Simulation summary

Compound; Space group; Functional; Volume [Å³/atom]
Pb2ZnSn3S6; C2/m; HSEsol; 23.4